DFT results

At the SOGGA level, Ta5Cr4 (I4/mmm) (remark: doubtful: it includes the strain energy of another functional's geometry) shows a ΔEf of 0.04 eV/atom.